First-principles data

With r2SCAN, we obtain for an O atom (bonded to 1 In and 2 Ga; 2.89 Å from the defect) at an O vacancy (charge 0; the missing O was bonded to 2 Ga and 1 Zn; nearest metals Zn at 1.3 Å, Ga at 1.6 Å, Ga at 1.7 Å, Ga at 3.5 Å and In at 3.8 Å) in a-InGaZnO4 at a low density of 4.75 g/cm³ (remark: such values missed their lab check; a learned potential made the glass) a C_Q (e²qQ/h) of ¹⁷O of 5.67 MHz and an electric field gradient asymmetry parameter of 0.23.